First-principles data

Formula & Symmetry & System & Functional & Remark & Result \\
\hline
Pd13Ag3 & Amm2 & neutral Pd vacancy (site 4 of 7), 32-atom cell & r2SCAN+SOC & - & DOS near E_F (about ±0.4 eV) 1.256 states/eV per atom \\
PtAs & P3̄m1, no. 164 & Cu substitutional on Pt, 1 out of 18 & PBEsol & - & DOS near E_F (about ±0.4 eV) 0.387 states/eV per atom \\
Zr₄SnSe₅Te₅ & P3m1, no. 156 & neutral Sn antisite on the Te site (site 4 of 5), 45 atoms per supercell & r2SCAN+D3(BJ)-ATM & - & DOS near E_F (about ±0.4 eV) 0.305 states/eV per atom \\
MnFe₈Pt₃ & Cmmm, no. 65 & - & r2SCAN+SOC & not the ground state & DOS near E_F (about ±0.4 eV) 0.786 states/eV per atom; maximum site-projected spin moment 3.658 μ_B; magnitude of the largest atomic orbital magnetic moment 0.086 μ_B \\
ZrPd₆Bi & P4/mmm, no. 123 & - & r2SCAN & - & DOS near E_F (about ±0.4 eV) 0.411 states/eV per atom \\
Ca3LaZn8 & P3 & neutral Zn vacancy (site 1 of 4), 36-atom cell & HSE12s & - & DOS near E_F (about ±0.4 eV) 0.438 states/eV per atom \\
IrPtNi2Si4 & Pm & As substituting for Si (next to 2 Ir, 2 Ni, 2 Pt and 2 Si), 6.25% As & PBEsol & - & DOS near E_F (about ±0.4 eV) 0.283 states/eV per atom \\
Ta₃W₅C₃N₅ & Pm, no. 6 & - & TM & - & DOS near E_F (about ±0.4 eV) 0.430 states/eV per atom \\
Co₅Ni₄ & I4/mmm, no. 139 & neutral vacancy on the Co sublattice (next to 8 Co and 4 Ni), 27 atoms per supercell & N12 & - & DOS near E_F (about ±0.4 eV) 1.202 states/eV per atom; spin polarisation of the electronic states near the Fermi level -61.57 %; total spin moment m_s of the cell 29.15 μ_B; maximum site-projected spin moment 1.647 μ_B \\
Mg₄RhAu₂Ag & R3̄m, no. 166 & - & optB88-vdW & - & DOS near E_F (about ±0.4 eV) 0.329 states/eV per atom \\
MgZn4 & C2/m & neutral Mg vacancy, 30-atom cell & HSE06 & - & DOS near E_F (about ±0.4 eV) 0.284 states/eV per atom \\
Mg₃In & P6₃/mmc, no. 194 & neutral vacancy on the Mg sublattice, 24 atoms per supercell & OFR2 & - & DOS near E_F (about ±0.4 eV) 0.400 states/eV per atom \\
In₄NP₂As & Pmm2, no. 25 & S substitutional on N, 1 out of 4 & HSE06 & - & DOS near E_F (about ±0.4 eV) 0.098 states/eV per atom \\
AgCu₄Sn & F4̄3m, no. 216 & - & LDA (VWN) & - & DOS near E_F (about ±0.4 eV) 0.369 states/eV per atom \\
Au₅Ag & P6̄m2, no. 187 & Pt substitutional on Ag, 1 out of 4 & HSE06 & doubtful & DOS near E_F (about ±0.4 eV) 0.281 states/eV per atom \\
Ga₅Al₃N₆As₂ & P3m1, no. 156 & Ge substitutional on As (next to 4 Ga), 1 out of 6 & HSE12s & - & DOS near E_F (about ±0.4 eV) 0.075 states/eV per atom \\
MgPd₃Au₃ & P6₃/m, no. 176 & - & PBEsol & - & DOS near E_F (about ±0.4 eV) 0.349 states/eV per atom; shear modulus (VRH average) 47.70 GPa; polycrystalline Young's modulus (Hill) 130.2 GPa; second-order elastic constant C11 241.3 GPa; second-order elastic constant C12 135.5 GPa; second-order elastic constant C13 108.2 GPa \\
K₃HfTa₂O₉ & P3̄m1, no. 164 & neutral vacancy on the K sublattice (site 1 of 2), 45 atoms per supercell & r2SCAN & - & DOS near E_F (about ±0.4 eV) 0.449 states/eV per atom \\
MnCo4Ga3 & Pmmm & - & optPBE-vdW & - & DOS near E_F (about ±0.4 eV) 0.621 states/eV per atom; spin polarisation of the electronic states near the Fermi level 26.94 %; maximum site-projected spin moment 3.065 μ_B \\
Sr₂Ni₄Ga₃Sn & C222, no. 21 & - & r2SCAN & - & DOS near E_F (about ±0.4 eV) 0.572 states/eV per atom \\
LaPt₃Sn & P4mm, no. 99 & neutral vacancy on the La sublattice, 30 atoms per supercell & mBEEF & - & DOS near E_F (about ±0.4 eV) 0.400 states/eV per atom \\
AgCu3Al12 & Fmmm & Mn substituting for Cu (next to 4 Ag and 8 Al), 1 in 6 & r2SCAN & - & DOS near E_F (about ±0.4 eV) 0.312 states/eV per atom; spin polarisation of the electronic states near the Fermi level -9.62 %; total spin moment m_s of the cell 3.497 μ_B; maximum site-projected spin moment 3.538 μ_B \\
xifengite (Fe₅Si₃) & - & vanadium substitutional on Fe (8-fold site), 1 out of 20 & r2SCAN & - & DOS near E_F (about ±0.4 eV) 0.686 states/eV per atom; spin polarisation of the electronic states near the Fermi level -56.27 %; total spin moment m_s of the cell 36.73 μ_B; maximum site-projected spin moment 2.405 μ_B \\
Sr₃Pt₈Zn & Cm, no. 8 & neutral vacancy on the Pt sublattice (site 2 of 4), 36 atoms per supercell & SOGGA11 & - & DOS near E_F (about ±0.4 eV) 0.511 states/eV per atom \\